Computed values

At the TM level, SbGa$_2$Al$_2$N$_5$ (#160) shows a calculated bandgap of 0.00 eV.

According to N12-SX, yttrium carbide (YC$_8$) (#191) has a calculated bandgap of 0.00 eV.

According to optB86b-vdW, SrMgAl$_2$ intermetallic (#160) (remark: doubtful: it includes the strain energy of another functional's geometry) has a formation energy from the elements of -0.10 eV per atom.

At the hybrid DFT (HSE06) level, BaZnIn$_3$ intermetallic (#119) shows a formation energy from the elements of -0.39 eV per atom.

At the DFT (r2SCAN) level, titanium rhodium arsenide (TiRhAs) (#189) shows a lattice parameter a of 6.467 Å, a cell parameter along the c axis of 3.730 Å, a mass density of 8.322 g cm⁻³ and an average nearest-neighbour interatomic distance of 2.513 Å.

At the MACE-MPA-0 (machine-learned potential) level, barium magnesium oxide (BaMgO$_2$) (#123) (remark: doubtful: the cell and its end members may not have kept one structure) shows a MgO–BaO mixing energy (Fm-3m endmembers as reference) of 596.9 meV per atom.

At the DFT (PBEsol) level, hafnium indium nitride (HfIn$_3$N$_4$) (#221) shows an electronic density of states near the Fermi level (within about 0.4 eV) of 0.253 states/eV per atom, a Voigt–Reuss–Hill shear modulus of 67.83 GPa, a Hill-averaged Young's modulus of 181.0 GPa, a highest phonon frequency at q = 0 for the cell used in the calculation of 464.2 cm⁻¹, a HfN–InN mixing energy (Fm-3m endmembers as reference) of 151.1 meV per atom and a Hill-averaged Poisson ratio of 0.334.

According to SevenNet-l3i5 (machine-learned potential), MnCuGa (P63/mmc) has an average volume per atom of 13.8 Å3/atom.

According to r²SCAN+rVV10, tungsten platinum sulfide (WPt$_2$S$_6$) (#12) has a lowest Γ-point phonon frequency excluding acoustic modes (imaginary reported as negative) of -116.6 cm⁻¹.

At the LDA (VWN) level, Ti2NbWN2 (P4mm) shows an electronic density of states near the Fermi level (within about 0.2 eV) of 0.905 states/eV per atom.

According to DFT (LDA), HfTi2Mo (Immm) has an electronic density of states near the Fermi level (within about 0.2 eV) of 1.167 states/eV per atom and a mean Fermi speed of 2.937 10⁵ m/s.

At the LDA+U level, beryllium manganese oxide (BeMn$_3$O$_6$) (#146) shows a net magnetization of 0.10 μ_B/atom.

According to hybrid DFT (HSE06), Pd$_4$Al$_3$Ga intermetallic (#229) has an average volume per atom of 14.3 Å3/atom.

According to MACE-MPA-0 (machine-learned potential), rutile SnO2 (P42/mnm) (-3% uniaxial strain along [001], other dimensions held) has a lowest Γ-point phonon frequency excluding acoustic modes (imaginary reported as negative) of 89.18 cm⁻¹.

According to DFT (PBEsol), Cs2AgTaSe4 (Fddd) (+2% uniaxial strain along [010], other dimensions held) has an average nearest-neighbour interatomic distance of 2.748 Å, a shortest Ag–neighbor distance in the first coordination shell of 2.618 Å and a longest center-to-vertex distance in the Ag coordination polyhedron of 2.618 Å.

According to hybrid DFT (HSE06), ZnTiPt$_6$ intermetallic (#123) has a K$_0$ of 247 GPa.

According to r²SCAN+SOC, Rb$_2$AcYTe$_2$S$_2$ (#10) (remark: doubtful) has a conduction-band effective mass of 0.49 m_0.

At the DFT (r2SCAN) level, CdZrNi$_2$ intermetallic (#123) shows a mass density of 8.491 g cm⁻³, an average nearest-neighbour interatomic distance of 2.708 Å, a lattice parameter a of 3.184 Å, a cell parameter along the c axis of 6.191 Å and a ⟨d$_{NN}$⟩ (Cd site, 14-fold coordination) of 2.943 Å.

According to DFT (r2SCAN), AcSBr (#129) (uniaxial strain ε = -2.4% along [001]) has an average volume per atom of 31.7 Å3/atom.

At the r²SCANh level, Ga$_4$PAs$_2$Sb (#82) shows a calculated bandgap of 1.33 eV.

According to DFT (r2SCAN), Sc$_6$Co$_3$InGa$_2$ intermetallic (#65) (remark: doubtful) has a formation energy from the elements of -0.52 eV per atom.

At the LAK level, Sn$_4$PbGeSi$_2$ (#8) shows an electronic density of states near the Fermi level (within about 0.4 eV) of 0.099 states/eV per atom.

According to r²SCAN+rVV10, ScSb$_3$Se$_2$Te$_4$ (#160) has a formation energy from the elements of -0.53 eV per atom.

According to PET-OMAD-S (machine-learned potential), ScGaAl (P-6m2) has a formation energy from the elements of -0.55 eV per atom.

According to BEEF-vdW, BaCaSnBi intermetallic (#47) has an average volume per atom of 35.2 Å3/atom.

At the DD-PBE0 level, magnesium titanium tin oxide (Mg$_2$TiSnO$_6$) (#146) shows a calculated bandgap of 5.62 eV.

According to hybrid DFT (HSE06), SrMg3Cu2 (P6/mmm) (on the lattice of SrMg3Ag2) has an electronic density of states near the Fermi level (within about 0.2 eV) of 0.442 states/eV per atom.

According to GFN1-xTB (tight binding), FeSi-type cobalt monosilicide has an average volume per atom of 11.5 Å3/atom.

According to r²SCAN+rVV10, VInSbF6 (P3) (+1% biaxial strain in the (0001) plane) has a lowest Γ-point phonon frequency excluding acoustic modes (imaginary reported as negative) of 75.65 cm⁻¹.

According to SCAN0, CdGa$_4$As$_4$S (#160) (lattice parameters set to ZnGa$_4$As$_4$S values) has a calculated bandgap of 2.44 eV.

At the MVS level, CaMg$_3$AsSe$_2$Cl (#71) shows a harmonic mean of the directional hole effective masses of 0.629 m_0.

At the PET-OMat-S (machine-learned potential) level, Be$_2$SSe (#122) (at 5 GPa) shows a directionally averaged lattice thermal conductivity κ$_L$ at 300 K of 68.70 W/mK, a basal-plane (⊥ c) lattice thermal conductivity at T = 300 K of 68.51 W/mK, a lattice thermal conductivity parallel to c (300 K) of 69.08 W/mK and an average lattice thermal conductivity of the isotopically pure crystal at 300 K of 91.90 W/mK.